DFT results

formula	space group	observed	method	computed E_gap [eV]
LiZnGaGeP2S2	No. 81	-	HSE06	2.0
MnTe (manganese(II) telluride)	No. 129	MnTe (hexagonal, P63/mmc): optical gap = 1.25 eV (300 K, optical absorption and reflection)	HSE06	2.1
ZnSnO2	Pca21	-	TASK	3.5
Mg2PbBi2	P-3m1	-	HSE06 with spin-orbit coupling	0.0